Simulation summary

Crystal & Case & Method & Remark & ΔE_B(O 1s, initial state) with respect to the pristine-film O average [eV] & O 1s binding energy shift in the initial-state approximation, relative to the same atom without the defect [eV] \\
\hline
am-InGaZnO4 & O atom (bonded to 1 In, 2 Ga and 1 Zn; 2.65 Å from the defect) at an O vacancy holding one H (charge +1; as H on metal; the missing O was bonded to 3 In and 1 Zn; nearest metals Zn at 1.8 Å, In at 2.2 Å, In at 2.3 Å, In at 2.5 Å and Zn at 3.0 Å) & r2SCAN & not checked against measurements; a learned potential made the glass; without the cell's charged background, about 0.2 eV higher per unit of positive charge; with the core hole its sign may differ & 0.73 & 0.28 \\